Relaxed structures from a DFT study of these cases:
- an N vacancy with added 2 H near the interface of Si3N4 on Si(001)
- an N vacancy near the interface of Si3N4 on Si(001)

They can include metastable forms and reference structures, such as a clean host or a free molecule. Learned potentials proposed many of the starting structures, and made any amorphous part.

A periodic cell (H18N71Si163, charge -3), relaxed in r2SCAN:
252
Lattice="11.5491 0 0 0 11.5491 0 0.5542 0.4135 28.1478" pbc="T T T"
N 6.848 3.536 0.022
Si 6.589 8.951 0.032
N 11.4 5.023 0.066
N 6.581 10.641 0.118
H 0.101 5.988 0.247
N 4.037 3.924 0.446
N 4.169 0.23 0.544
Si 9.724 0.465 0.794
Si 9.935 4.551 0.986
Si 9.757 8.469 0.962
Si 2.473 3.473 1.135
Si 5.631 3.803 1.215
Si 2.562 11.53 1.221
Si 2.822 7.74 1.309
Si 5.651 11.419 1.398
Si 5.215 7.842 1.526
Si 9.969 2.374 2.222
Si 2.127 5.683 2.332
Si 9.781 6.398 2.367
Si 5.88 5.818 2.501
Si 9.64 10.214 2.468
Si 5.984 1.923 2.574
Si 2.161 9.649 2.558
Si 2.26 1.815 2.688
Si 5.71 9.682 2.914
Si 8.027 2.178 3.715
Si 0.187 6.069 3.698
Si 0.199 2.159 3.788
Si 7.872 6.063 3.756
Si 0.101 9.902 3.761
Si 3.958 5.793 3.881
Si 7.823 9.858 3.929
Si 4.131 1.95 4.044
Si 3.833 9.744 4.206
Si 0.175 4.124 5.108
Si 7.918 4.095 5.112
Si 0.158 7.943 5.142
Si 0.153 0.238 5.199
Si 7.88 0.281 5.212
Si 7.837 7.903 5.232
Si 4.028 3.946 5.298
Si 3.926 7.718 5.324
Si 3.984 0.136 5.478
Si 9.816 4.079 6.513
Si 9.792 7.883 6.547
Si 9.788 0.199 6.595
Si 2.048 4.05 6.571
Si 6.002 4.058 6.556
Si 1.998 7.866 6.626
Si 5.912 7.862 6.596
Si 1.998 0.217 6.691
Si 5.99 0.207 6.671
Si 9.787 2.17 7.907
Si 9.782 5.974 7.926
Si 9.77 9.793 7.942
Si 2.025 2.171 7.988
Si 5.948 2.169 7.967
Si 2.023 5.951 7.967
Si 5.934 5.954 7.954
Si 2.034 9.79 7.983
Si 5.937 9.782 7.968
Si 3.99 2.181 9.303
Si 7.881 2.181 9.305
Si 11.659 2.173 9.344
Si 3.977 5.984 9.291
Si 7.854 5.98 9.304
Si 11.672 5.963 9.338
Si 3.984 9.8 9.314
Si 7.848 9.771 9.336
Si 11.672 9.777 9.355
Si 3.981 0.212 10.608
Si 7.848 0.217 10.6
Si 11.672 0.207 10.637
Si 3.964 4.102 10.691
Si 7.835 4.096 10.706
Si 11.661 4.086 10.74
Si 7.823 7.848 10.739
Si 3.97 7.873 10.71
Si 11.682 7.851 10.751
Si 5.914 0.256 11.929
Si 2.061 0.24 11.967
Si 5.885 4.137 12.048
Si 9.747 11.724 11.972
Si 2.055 4.114 12.082
Si 9.736 4.105 12.092
Si 9.747 7.813 12.103
Si 2.07 7.866 12.128
Si 5.873 7.86 12.106
Si 9.716 2.106 13.292
Si 5.806 2.175 13.301
Si 9.753 9.795 13.333
Si 2.042 9.894 13.342
Si 5.94 9.896 13.283
Si 2.062 2.149 13.353
Si 2.081 5.957 13.593
Si 5.841 5.959 13.581
Si 9.741 5.953 13.598
Si 7.746 2.087 14.555
Si 11.644 2.084 14.614
Si 4.019 10.049 14.593
Si 7.838 9.783 14.677
Si 11.655 9.823 14.7
Si 3.944 2.253 14.775
Si 7.764 5.935 14.972
Si 11.701 5.946 14.983
Si 3.963 5.933 15.111
Si 4.074 8.203 15.95
Si 7.759 11.754 15.915
Si 11.541 11.766 16.007
Si 3.946 0.353 16.1
Si 7.758 3.82 16.106
Si 11.663 3.836 16.148
Si 7.789 7.981 16.224
Si 11.776 8 16.202
Si 3.947 3.812 16.601
Si 9.577 0.772 17.255
Si 9.693 3.232 17.274
Si 2.279 8.634 17.335
H 9.734 9.888 17.324
Si 1.915 11.784 17.325
Si 9.786 8.383 17.412
Si 5.84 8.558 17.448
Si 5.946 11.755 17.39
Si 6.111 3.228 17.718
Si 1.781 3.311 17.77
N 2.003 10.24 18.149
N 5.893 10.177 18.178
N 1.607 1.615 18.433
N 6.274 1.569 18.502
N 2.6 7.35 18.486
H 11.515 6.559 18.72
N 5.524 7.412 18.711
N 9.68 4.038 18.885
N 6.53 4.328 19.027
N 1.279 4.449 19.043
H 5.228 10.174 18.955
H 6.341 6.951 19.1
Si 4.095 6.754 19.371
Si 1.084 7.275 19.375
N 3.949 5.004 19.47
Si 9.192 11.573 19.494
Si 8.122 4.138 19.727
Si 10.114 8.625 19.728
Si 11.234 4.16 19.752
N 11.86 8.807 19.823
Si 1.616 10.025 19.842
Si 0.763 1.22 19.943
N 10.839 0.3 19.961
Si 7.132 1.223 20.101
N 9.123 9.979 20.209
Si 5.267 4.032 20.312
Si 2.382 5.003 20.288
N 2.89 9.131 20.447
N 11.802 2.715 20.55
N 7.66 2.749 20.695
N 1.705 6.549 20.769
H 6.282 8.972 20.804
H 10.971 11.244 20.763
N 1.663 11.501 20.818
N 9.347 7.684 21.02
H 3.591 9.739 20.973
N 8.366 5.077 21.168
N 4.246 6.993 21.183
N 10.96 4.969 21.286
N 6.087 0.667 21.407
Si 2.773 7.786 21.433
Si 8.447 9.166 21.598
N 6.732 9.367 21.628
H 6.486 5.538 21.658
Si 9.635 6.108 21.729
N 2.97 4.443 21.819
N 5.737 4.858 21.782
Si 5.006 1.936 21.985
Si 11.197 3.34 21.991
Si 8.272 3.597 22.049
N 4.125 10.564 22.145
N 3.259 1.69 22.188
Si 4.281 5.617 22.227
Si 2.796 11.552 22.237
Si 5.76 10.675 22.279
N 9.723 2.7 22.386
H 11.578 8.765 22.455
Si 2.505 3.11 22.785
H 11.042 11.569 22.827
N 11.343 7.972 23.038
N 2.44 8.18 23.004
N 0.819 2.963 23.151
N 8.999 9.495 23.257
N 9.362 6.382 23.473
N 5.465 2.023 23.756
N 8.013 3.807 23.764
N 2.112 10.943 23.802
N 10.889 11.52 23.829
N 8.249 0.94 23.887
Si 9.112 2.407 23.936
N 4.223 5.952 23.919
Si 1.19 7.489 23.871
Si 9.872 8.059 23.853
N 6.211 10.81 24.008
N 1.404 5.838 24.053
H 4.474 7.951 24.196
Si 2.754 9.351 24.202
Si 9.228 11.058 24.19
N 3.08 3.523 24.333
Si 6.612 0.888 24.439
H 0.596 5.346 24.412
Si 8.423 5.321 24.516
Si 2.834 5.203 24.729
N 4.348 8.833 24.681
Si 12.008 2.761 24.804
Si 0.81 11.563 24.774
N 7.065 6.295 24.888
Si 4.479 2.785 25.008
Si 5.509 5.64 25.007
N 10.308 2.529 25.072
Si 5.618 9.778 25.248
N 1.476 8.502 25.256
N 1.292 1.512 25.535
N 10.156 8.39 25.568
N 5.242 4.128 25.756
N 11.979 4.121 25.844
N 8.838 10.826 25.87
N 9.14 4.88 26.047
N 11.908 10.732 26.146
N 6.599 1.035 26.187
Si 11.735 9.048 26.235
N 3.938 1.732 26.274
Si 10.355 3.738 26.251
N 7.024 8.827 26.28
Si 6.788 7.07 26.447
Si 8.866 9.212 26.36
N 2.83 5.336 26.468
N 4.802 10.588 26.486
N 5.215 6.501 26.568
Si 2.323 1.727 26.919
H 4.063 10.048 26.917
Si 5.055 0.644 26.974
Si 8.022 11.943 27.026
Si 1.429 4.582 27.131
Si 4.455 5.043 27.051
H 10.375 3.268 27.635
Si 8.593 5.077 27.705
N 7.808 6.58 27.696
Si 12.02 11.083 27.822
N 9.059 1.345 27.879
N 2.063 3.189 27.913
H 2.992 8.338 28.026
N 11.648 9.247 28.015
N 2.059 11.896 27.975
H 7.736 2.98 28.108
H 8.403 7.312 28.076
N 8.874 8.995 28.067

A periodic cell (H20N71Si163, charge +3), relaxed in r2SCAN:
254
Lattice="11.5491 0 0 0 11.5491 0 0.5542 0.4135 28.1478" pbc="T T T"
N 6.841 3.483 0.028
N 11.39 5.025 0.056
Si 6.628 8.89 0.221
N 6.56 10.573 0.196
H 0.143 5.955 0.319
N 4.029 3.891 0.445
N 4.137 0.171 0.597
Si 9.714 0.429 0.859
Si 9.944 4.521 0.996
Si 9.775 8.415 1.05
Si 2.46 3.457 1.15
Si 5.628 3.763 1.228
Si 2.522 11.513 1.278
Si 2.807 7.723 1.36
Si 5.622 11.383 1.466
Si 5.2 7.794 1.631
Si 9.973 2.354 2.245
Si 2.121 5.657 2.358
Si 9.779 6.345 2.403
Si 5.875 5.761 2.544
Si 9.631 10.182 2.521
Si 5.977 1.899 2.6
Si 2.143 9.634 2.605
Si 2.253 1.812 2.719
Si 5.696 9.662 2.99
Si 8.024 2.163 3.734
Si 0.187 6.044 3.725
Si 0.196 2.152 3.814
Si 7.866 6.037 3.789
Si 0.091 9.888 3.804
Si 3.952 5.759 3.91
Si 7.814 9.85 3.981
Si 4.129 1.937 4.071
Si 3.808 9.737 4.257
Si 0.173 4.11 5.132
Si 7.915 4.076 5.132
Si 0.153 0.235 5.216
Si 7.879 0.281 5.236
Si 0.15 7.926 5.155
Si 7.836 7.883 5.249
Si 4.026 3.926 5.325
Si 3.926 7.696 5.333
Si 3.983 0.136 5.51
Si 9.811 4.072 6.526
Si 9.79 0.2 6.607
Si 2.045 4.045 6.582
Si 6.003 4.046 6.57
Si 2 7.857 6.622
Si 5.91 7.85 6.601
Si 9.789 7.872 6.555
Si 1.995 0.226 6.704
Si 5.995 0.207 6.689
Si 9.789 2.17 7.92
Si 9.786 5.97 7.932
Si 9.783 9.789 7.942
Si 2.015 2.176 8
Si 5.954 2.167 7.986
Si 2.029 5.95 7.966
Si 5.944 5.951 7.961
Si 2.048 9.788 7.969
Si 5.95 9.775 7.966
Si 3.984 2.187 9.298
Si 7.886 2.18 9.315
Si 11.657 2.185 9.349
Si 3.983 5.991 9.282
Si 7.864 5.981 9.306
Si 11.678 5.969 9.326
Si 3.998 9.807 9.294
Si 7.862 9.77 9.326
Si 11.694 9.782 9.33
Si 3.991 0.215 10.586
Si 7.865 0.212 10.589
Si 11.695 0.206 10.607
Si 3.965 4.11 10.673
Si 7.853 4.104 10.703
Si 11.667 4.106 10.725
Si 3.986 7.888 10.684
Si 7.85 7.858 10.724
Si 11.7 7.865 10.717
Si 2.075 0.24 11.942
Si 5.924 0.264 11.905
Si 9.779 11.709 11.938
Si 5.888 4.138 12.022
Si 2.058 4.139 12.061
Si 9.76 4.123 12.087
Si 9.781 7.846 12.078
Si 2.08 7.891 12.091
Si 5.893 7.886 12.073
Si 9.781 2.093 13.23
Si 2.09 2.164 13.3
Si 5.851 2.179 13.279
Si 9.778 9.812 13.335
Si 2.038 9.899 13.326
Si 5.943 9.918 13.263
Si 5.854 5.979 13.521
Si 2.085 5.997 13.553
Si 9.781 5.999 13.562
Si 7.832 2.075 14.484
Si 11.692 2.045 14.567
Si 7.841 9.815 14.645
Si 4.013 10.075 14.557
Si 3.967 2.291 14.712
Si 11.671 9.822 14.718
Si 7.79 5.984 14.871
Si 3.97 6.021 15.029
Si 11.729 5.98 14.968
Si 7.818 0.235 15.902
Si 7.948 3.87 15.942
Si 3.934 0.392 16.034
Si 11.713 3.825 16.049
Si 4.07 8.265 15.961
Si 11.6 11.767 16.029
Si 7.738 7.991 16.151
Si 11.773 8.016 16.256
Si 3.973 3.961 16.44
Si 9.803 3.194 17.238
H 9.578 9.849 17.23
Si 5.934 0.341 17.257
Si 9.629 0.709 17.295
Si 1.971 0.272 17.378
Si 6.194 3.489 17.385
Si 9.687 8.353 17.358
Si 2.288 8.718 17.369
Si 5.863 8.705 17.424
Si 1.827 3.344 17.656
N 5.866 10.348 18.115
N 6.148 1.855 18.225
N 2.081 10.281 18.266
N 1.682 1.689 18.478
N 2.72 7.491 18.559
N 6.804 4.602 18.753
N 5.6 7.676 18.815
H 5.079 10.332 18.766
N 9.856 4.067 18.851
N 1.349 4.566 18.889
H 11.538 7.163 18.977
N 4.04 5.243 19.348
H 6.44 7.393 19.308
Si 4.166 6.99 19.373
Si 9.89 11.161 19.416
N 11.095 9.893 19.488
Si 8.305 4.305 19.562
Si 1.326 7.353 19.563
Si 11.371 4.296 19.742
Si 9.77 8.742 19.683
Si 1.215 10.149 19.786
Si 6.04 2.259 19.883
Si 5.473 4.475 19.888
Si 0.822 1.393 20.008
H 10.171 1.769 20.05
N 10.7 0.913 20.144
Si 2.497 4.962 20.117
N 8.736 10.114 20.259
H 8.273 1.941 20.533
N 7.706 2.788 20.512
N 0.506 2.952 20.629
N 1.612 8.742 20.593
H 5.728 11.659 20.633
N 1.782 6.317 20.835
N 1.574 11.525 20.814
N 5.66 1.054 20.998
H 6.116 8.904 21.029
N 8.393 5.153 21.072
N 9.298 7.797 21.069
N 4.173 7.227 21.197
H 3.896 3.576 21.306
N 10.95 5.085 21.27
N 5.791 5.048 21.515
Si 2.564 7.72 21.543
N 3.184 4.242 21.64
H 6.643 5.606 21.572
Si 9.634 6.205 21.725
Si 8.331 9.239 21.713
N 6.569 9.175 21.902
Si 11.197 3.476 21.998
Si 8.268 3.715 21.986
Si 4.408 5.781 22.159
N 3.075 1.579 22.326
N 9.691 2.771 22.281
N 4.226 10.892 22.326
Si 2.548 11.469 22.266
Si 4.714 1.049 22.427
H 11.615 8.771 22.55
Si 2.439 3.055 22.84
H 10.987 11.506 22.844
Si 5.424 9.868 22.997
N 11.355 7.975 23.122
N 2.466 8.123 23.128
N 0.772 3.066 23.191
N 8.967 9.501 23.331
N 9.337 6.402 23.462
N 7.954 3.833 23.681
N 2 10.816 23.816
N 8.205 0.912 23.887
N 5.385 1.739 23.863
Si 9.058 2.402 23.852
N 4.286 5.918 23.861
Si 9.857 8.068 23.909
N 10.85 11.518 23.853
N 1.453 5.774 24.011
Si 1.173 7.426 23.965
H 4.494 7.876 24.218
N 3.126 3.496 24.302
Si 2.659 9.292 24.336
N 6.25 10.656 24.278
Si 9.212 11.046 24.259
H 0.673 5.244 24.4
N 4.543 8.896 24.354
Si 8.418 5.325 24.514
Si 6.634 0.763 24.586
Si 2.883 5.162 24.723
Si 11.949 2.744 24.825
Si 0.736 11.535 24.826
N 7.066 6.29 24.904
N 10.245 2.547 24.998
Si 5.541 5.581 25.013
Si 4.457 2.69 25.06
N 1.513 8.413 25.379
N 1.26 1.488 25.525
Si 5.69 9.661 25.549
N 10.153 8.368 25.624
N 5.238 4.066 25.737
N 11.938 4.101 25.855
N 8.806 10.796 25.931
N 9.101 4.86 26.032
Si 10.301 3.713 26.238
N 11.903 10.681 26.191
N 6.558 0.954 26.295
N 3.89 1.656 26.308
Si 11.723 9.004 26.338
N 2.83 5.294 26.441
N 7.007 8.756 26.4
N 5.191 6.463 26.536
Si 6.787 7.002 26.505
Si 8.867 9.186 26.45
N 4.645 10.458 26.584
Si 4.986 0.56 27.046
Si 2.274 1.698 26.963
Si 1.406 4.565 27.135
Si 4.443 4.995 27.057
Si 8.002 11.892 27.137
H 4.103 9.924 27.256
H 10.285 3.173 27.591
Si 8.592 5.019 27.728
N 7.797 6.517 27.743
N 9.042 1.307 27.947
N 2.045 3.176 27.913
Si 11.996 11.057 27.885
N 2.023 11.877 28.016
H 7.733 2.928 28.143
H 8.382 7.249 28.138
H 3.018 8.327 28.064
N 8.889 8.941 28.142
N 11.65 9.216 28.083

A periodic cell (H20N71Si163, charge +3), relaxed in r2SCAN:
254
Lattice="11.5491 0 0 0 11.5491 0 0.5542 0.4135 28.1478" pbc="T T T"
N 6.842 3.48 0.025
N 11.396 5.024 0.045
Si 6.632 8.886 0.225
N 6.556 10.569 0.187
H 0.157 5.947 0.323
N 4.033 3.883 0.44
N 4.138 0.165 0.593
Si 9.712 0.43 0.859
Si 9.948 4.517 0.987
Si 2.463 3.457 1.147
Si 9.778 8.413 1.051
Si 5.632 3.76 1.228
Si 2.523 11.512 1.278
Si 2.808 7.724 1.359
Si 5.625 11.381 1.464
Si 5.201 7.791 1.63
Si 9.974 2.354 2.244
Si 2.124 5.657 2.357
Si 9.781 6.341 2.398
Si 5.878 5.759 2.543
Si 9.632 10.182 2.52
Si 5.978 1.896 2.6
Si 2.143 9.634 2.605
Si 2.253 1.812 2.717
Si 5.699 9.66 2.988
Si 8.025 2.164 3.735
Si 0.188 6.043 3.724
Si 0.196 2.152 3.813
Si 7.869 6.037 3.787
Si 0.092 9.889 3.804
Si 3.954 5.759 3.909
Si 7.816 9.851 3.981
Si 4.13 1.937 4.069
Si 3.81 9.738 4.255
Si 0.173 4.11 5.132
Si 7.915 4.077 5.132
Si 0.153 0.236 5.217
Si 7.879 0.283 5.237
Si 0.15 7.926 5.154
Si 7.837 7.883 5.248
Si 4.026 3.926 5.324
Si 3.926 7.697 5.332
Si 3.983 0.137 5.51
Si 9.811 4.074 6.526
Si 9.79 0.202 6.608
Si 2.046 4.047 6.582
Si 6.002 4.048 6.57
Si 2 7.859 6.622
Si 5.91 7.852 6.601
Si 9.788 7.874 6.555
Si 1.995 0.228 6.704
Si 5.994 0.209 6.689
Si 9.787 2.173 7.921
Si 9.784 5.972 7.934
Si 9.781 9.791 7.943
Si 2.015 2.178 8
Si 5.953 2.17 7.987
Si 2.029 5.953 7.967
Si 5.942 5.954 7.963
Si 2.047 9.79 7.969
Si 5.949 9.777 7.967
Si 3.983 2.19 9.3
Si 7.885 2.184 9.317
Si 11.657 2.189 9.35
Si 3.982 5.994 9.285
Si 7.862 5.985 9.308
Si 11.678 5.973 9.327
Si 3.996 9.81 9.295
Si 7.86 9.773 9.327
Si 11.693 9.785 9.33
Si 3.988 0.219 10.589
Si 7.862 0.216 10.591
Si 11.692 0.21 10.606
Si 3.964 4.113 10.677
Si 7.85 4.107 10.706
Si 11.666 4.11 10.726
Si 3.985 7.893 10.688
Si 7.846 7.862 10.727
Si 11.7 7.869 10.717
Si 2.07 0.247 11.944
Si 5.921 0.27 11.908
Si 9.778 11.713 11.938
Si 5.885 4.142 12.026
Si 2.055 4.143 12.065
Si 9.758 4.128 12.087
Si 9.78 7.849 12.077
Si 2.078 7.897 12.095
Si 5.889 7.892 12.079
Si 9.776 2.098 13.231
Si 2.083 2.168 13.305
Si 5.848 2.183 13.286
Si 9.776 9.815 13.333
Si 2.035 9.907 13.328
Si 5.941 9.927 13.269
Si 5.851 5.984 13.526
Si 2.083 6.001 13.556
Si 9.778 6.004 13.562
Si 7.83 2.081 14.489
Si 11.682 2.051 14.572
Si 7.844 9.823 14.647
Si 4.009 10.09 14.562
Si 3.959 2.298 14.715
Si 11.667 9.828 14.719
Si 7.789 5.986 14.872
Si 3.966 6.025 15.036
Si 11.725 5.981 14.969
Si 7.825 0.241 15.907
Si 7.939 3.876 15.944
Si 3.934 0.406 16.047
Si 4.074 8.276 15.959
Si 11.581 11.772 16.034
Si 11.692 3.829 16.055
Si 7.737 7.996 16.147
Si 11.77 8.02 16.252
Si 3.968 3.959 16.449
H 9.581 9.855 17.229
Si 5.945 0.361 17.264
Si 9.623 0.732 17.319
Si 9.786 3.217 17.262
Si 1.955 0.277 17.372
Si 6.191 3.504 17.396
Si 9.686 8.36 17.355
Si 2.288 8.723 17.361
Si 5.867 8.72 17.423
Si 1.804 3.349 17.658
N 5.87 10.362 18.116
N 6.18 1.865 18.22
N 2.073 10.287 18.262
N 1.633 1.677 18.492
N 2.722 7.509 18.564
N 6.776 4.642 18.723
N 5.61 7.68 18.808
H 5.087 10.345 18.772
N 9.835 4.107 18.852
N 1.334 4.571 18.895
H 11.535 7.186 18.972
H 6.455 7.28 19.204
N 4.04 5.257 19.355
Si 4.176 6.996 19.362
Si 9.847 11.175 19.443
N 11.079 9.916 19.486
Si 8.256 4.283 19.588
Si 1.322 7.373 19.559
Si 11.342 4.303 19.736
Si 9.767 8.744 19.68
Si 1.198 10.156 19.769
Si 6.194 2.247 19.899
Si 5.471 4.437 19.892
Si 0.724 1.391 19.998
Si 2.493 4.992 20.097
N 10.642 0.879 20.256
N 8.713 10.096 20.257
H 10.037 1.675 20.428
N 7.698 2.852 20.498
N 0.493 2.949 20.629
N 1.602 8.764 20.597
H 5.851 11.622 20.612
N 1.777 6.339 20.831
N 1.583 11.537 20.811
N 5.688 1.014 20.959
H 6.12 8.836 21.04
H 3.046 1.717 21.133
N 8.401 5.161 21.096
N 9.317 7.798 21.077
N 4.17 7.269 21.193
H 3.938 3.654 21.309
N 10.963 5.089 21.278
N 5.778 5.069 21.502
Si 2.557 7.736 21.535
N 3.17 4.269 21.627
H 6.7 5.514 21.581
Si 9.63 6.194 21.727
Si 8.336 9.22 21.712
Si 8.268 3.647 21.926
N 6.568 9.142 21.905
Si 11.194 3.488 21.998
Si 4.442 5.839 22.149
N 3.117 1.621 22.154
N 9.72 2.759 22.3
N 4.229 10.882 22.328
Si 2.541 11.382 22.252
Si 4.81 0.998 22.396
H 11.61 8.758 22.531
Si 2.432 3.145 22.822
H 10.976 11.541 22.835
Si 5.433 9.829 22.998
N 11.362 7.981 23.134
N 2.466 8.142 23.124
N 0.787 3.064 23.184
N 8.964 9.492 23.335
N 9.352 6.394 23.47
N 7.955 3.812 23.656
Si 9.059 2.405 23.848
N 2.026 10.839 23.825
N 10.855 11.505 23.847
N 8.209 0.905 23.889
N 5.365 1.704 23.851
N 4.295 5.924 23.858
Si 9.86 8.057 23.911
N 1.47 5.773 24.007
Si 1.181 7.429 23.961
H 4.49 7.861 24.229
N 3.15 3.477 24.279
N 6.247 10.642 24.27
Si 9.214 11.037 24.254
H 0.691 5.25 24.413
N 4.546 8.883 24.359
Si 2.671 9.287 24.352
Si 8.422 5.298 24.49
Si 6.644 0.745 24.584
Si 2.903 5.163 24.716
Si 11.95 2.741 24.82
Si 0.728 11.539 24.827
N 7.078 6.276 24.895
N 10.253 2.531 25
Si 5.556 5.571 25.003
Si 4.47 2.678 25.06
N 1.522 8.415 25.382
N 1.271 1.489 25.515
N 10.159 8.365 25.628
Si 5.697 9.652 25.551
N 5.247 4.055 25.725
N 11.942 4.101 25.843
N 8.808 10.79 25.929
N 9.096 4.837 26.022
Si 10.305 3.701 26.235
N 11.908 10.681 26.189
N 6.556 0.947 26.288
N 3.894 1.649 26.303
Si 11.724 9.003 26.34
N 2.842 5.277 26.43
N 7.011 8.747 26.394
N 5.203 6.45 26.528
Si 6.8 6.991 26.494
Si 8.871 9.181 26.451
N 4.641 10.45 26.576
Si 4.987 0.551 27.045
Si 2.277 1.696 26.963
Si 1.41 4.56 27.127
Si 4.455 4.985 27.052
Si 8.006 11.887 27.134
H 4.113 9.914 27.258
H 10.314 3.167 27.591
Si 8.596 5.01 27.717
N 7.809 6.512 27.733
N 9.041 1.306 27.943
N 2.049 3.173 27.906
Si 11.997 11.057 27.885
N 2.026 11.875 28.012
H 7.734 2.924 28.142
H 8.389 7.243 28.136
H 3.021 8.328 28.062
N 8.891 8.939 28.143
N 11.652 9.218 28.082
